{"compound": "Ba3BiFe2O9", "space_group": "P-3m1", "method": "r2SCAN+U", "sizes of spin moments (with spin-orbit coupling, Fe) [μB]": 3.77}
{"compound": "trigonal AcHfIrO6", "space_group": "P312, trigonal", "method": "r2SCAN", "sizes of spin moments (with spin-orbit coupling, Ir) [μB]": 0.76}
{"compound": "cubic Cs2TlPdF6", "space_group": "Fm-3m, cubic", "method": "r2SCAN", "sizes of spin moments (with spin-orbit coupling, Pd) [μB]": 0.69, "net spin moment (with spin-orbit coupling) [μB per formula unit]": 1.00}
{"compound": "monoclinic KSr2PuO6", "space_group": "P2_1/c, monoclinic", "method": "r2SCAN+U", "sizes of spin moments (with spin-orbit coupling, Pu) [μB]": 1.13, "net spin moment (with spin-orbit coupling) [μB per formula unit]": 0.97}